At the HSE06 + Boltzmann transport with a constant mean free path level, ScCoB₄ (Pbam, No. 55) (r2SCAN structure, axes c < a < b) (remark: not checked against measurements) shows a three-axis average of the transverse orbital MR at a field-mean free path product of 100 T nm of 1.2 %, a three-axis average of the transverse orbital MR at a field-mean free path product of 1000 T nm of 41 %, an orbital Δρ/ρ (B ∥ I, three-axis average, Bℓ = 100 T nm) of 0.64 % and an orbital Δρ/ρ (B ∥ I, three-axis average, Bℓ = 1000 T nm) of 18 %. At the r2SCAN with HSE06 band edges level, substitutional Br on the N site in alpha-Si₃N₄ (P31c, No. 159) (on the 6c site with 3 Si neighbours at a mean 1.73 Å) shows a most positive stable charge state of 2 e. According to r²SCAN, an O vacancy (charge +1; the missing O was bonded to 1 Ga and 2 Zn; nearest metals Ga at 1.8 Å, Zn at 2.1 Å, Zn at 2.1 Å, Zn at 3.2 Å and Zn at 3.5 Å) in amorphous phase of InGaZnO₄ (3 K/ps quench) (remark: not checked against measurements; a learned potential made the glass; this form is never the stable one in HSE06) has an overall ESR hyperfine broadening from In, Ga and H nuclei (standard deviation σ) of 89.1 mT, an rms width of the whole ESR spectrum from In, Ga and H hyperfine coupling with the dominant nucleus omitted of 10.9 mT and a spin participation number divided by the number of atoms in the cell (N ≈ 170) of 0.035. According to PBEsol, the jump of one solute Pd atom into a neighboring Ru vacancy in Ru (P6₃/mmc, No. 194) (2.7 Å jump with fractional vector 1, 1, 0) (remark: not checked against measurements) has an energy barrier Eb of 1.96 eV. At the r2SCAN+rVV10 level, wurtzite AlN with Sc on 33.3% of the cation sites, with the dopants filling adjacent basal planes in turn (stress-free, Al32Sc16N48 cell) (remark: this method missed its lab check) shows an electromechanical coupling coefficient k_t² of 9.0 %. According to LDA on r2SCAN+rVV10 geometries, a ferroelectric o-phase (Pca21) Hf₀.₅Zr₀.₅O₂ (001) layer between two grounded Ti-terminated TiN (111) contacts (8 cation planes thick, ordered alloy, rock-salt TiN strained to fit the film, abrupt single-domain model, polarization counted from cubic fluorite, with 1/6 O removed for each outermost cation at its top interface) (remark: not checked against measurements; a band edge is near the Fermi level in r2SCAN+rVV10, so carriers may spill into the film; such voltages were far off in lab checks, mostly with the wrong sign) has a Vbi at D = 0 (top electron barrier minus bottom) of -0.10 V. At the r2SCAN+rVV10 level, pseudomorphic Co on Ni(110) (3 monolayers) (remark: the program warned about an electronic state) shows a work function Φ of 4.60 eV, a nearest-neighbour distance between first-layer atoms and substrate Ni atoms of 2.46 Å, a Bader charge per atom in the first layer of 0.12 e, a layer-resolved Hirshfeld spin moment per atom of the top layer, absolute value of 1.93 Bohr magnetons and a d-band center of the top layer relative to the Fermi level of -1.80 eV. According to r²SCAN, a free-standing 0.64 nm thick (100) film of TiN (Fm-3m) (3 atomic layers, with 5.6 Cl atoms/nm² adsorbed in an ordered layer on the top face, 300 K, current along [001]) (remark: not checked against measurements) has a ballistic-limit G/W of 6.85 G₀/nm, an area-normalized ballistic conductance of 0.835 ×10¹⁵ S/m², a (G_bal/A)/(G_bal/A)_bulk of 0.742, a conductivity normalised by its bulk value at the same constant τ of 0.615 and a ballistic conductance ratio G/G_clean (same crystallographic direction) of 0.780. At the r2SCAN+rVV10//rev-vdW-DF2 level, adsorbed Co(CO)₄ on Co/Si-terminated CoSi₂(110) (remark: the same calculation in rev-vdW-DF2 missed its lab check; a pose with a barely broken bond is lower; some starts fell apart, so it may be short-lived) shows a chemisorption or physisorption energy (negative if bound) of -2.02 eV and an energy of formation from Co(s), CH₄(g), H₂O(g) and H₂(g) of 7.81 eV. At the ωB97M-V//ωB97X-D3(BJ) level, the gas-phase reaction VOBr₃⁻ → VOBr₂ + Br⁻ (remark: not checked against measurements; unsure, as CCSD(T) disagrees) shows an energy of dissociation at 0 K of 2.98 eV. At the PBEsol + Boltzmann transport with a constant mean free path level, NaSn₂As₂ (R3̄m, No. 166) (r2SCAN structure) (remark: the same calculation in r2SCAN missed its lab check; without dispersion, so weakly bound layers or chains may lie too far apart; the mean Hall coefficient's sign depends on the scattering that is assumed; so anisotropic that a polycrystal's value can lie far from the mean) shows an ordinary Hall effect (OHE) coefficient in a weak a-axis magnetic field at 295 K (negative for electrons) of 7.13 ×10⁻¹⁰ m³/C, a low-field ordinary RH (295 K, H ∥ c) of 0.538 ×10⁻¹⁰ m³/C and an ordinary Hall coefficient R0 in the weak-field limit at 295 K, averaged over directions (negative for electron-like carriers) of 4.94 ×10⁻¹⁰ m³/C. At the PBE0-D3(BJ) level, gaseous AlCp3 shows a permanent dipole moment of 0.67 D, a highest occupied molecular orbital eigenvalue, ε_HOMO of -6.25 eV, a calculated ΔE_HOMO-LUMO of 5.48 eV, a ZPE correction to the electronic energy of 658.1 kJ mol⁻¹, a standard-state entropy at 298 K of 510 J/(mol K) and a harmonic ν̃ of the most intense IR band of 823 cm^-1. According to HSE06 ΔSCF on r2SCAN geometries, a N interstitial defect neighboring substitutional Si on the Hf site in monoclinic HfO₂ (charge +3, atom: Si with 4 O at 1.70 to 1.78 Å and 1 N at 1.87 Å, part of the defect) (remark: such values missed their lab check; the frozen core may make Si's shifts 10 to 20% too large) has a Si 2p core-level shift with respect to Si_Hf in the 0 charge state of 1.02 eV. According to ωB97M-V//ωB97X-D3(BJ), dissociative ionization of gas-phase RhI(CO)₃ by electron impact to give Rh(CO)₃⁺ + I + 2e⁻ (remark: not checked against measurements) has a thermochemical reaction threshold ΔE(0 K) of 9.94 eV. At the transition-state theory on rev-vdW-DF2//r2SCAN+rVV10 level, the reaction C4H12NSi* + H2 → C4H13NSi + H* at a full inhibitor layer of bis(dimethylamino)dimethylsilane (bound by SiMe2(NMe2)2 → SiC4H12N* + C2H6N*; 1.3 per nm²) on bare W(110) (1.48 nm² cell, gas at 10 Pa) (remark: r2SCAN+rVV10 missed its lab check on layers' densities and losses; the products lie above the transition state; the saddle covers only an earlier part of the step; the saddle may be that of another motion) shows an activation energy for reaction out of the adsorbed state from the Arrhenius equation at 250 °C of 0.24 eV, a log10 of the rate constant from the adsorbed state in s⁻¹ at 250 °C of 7.7 and a log10 of the reactive sticking probability at 250 °C of -9.2. At the ωB97M-V//ωB97X-D3(BJ) level, gaseous MnO(OH)2 (name: dihydroxooxomanganese) (remark: not checked against measurements; a ground state's spin is unsure; spin-contaminated) shows an adiabatic ionization potential of 9.99 eV.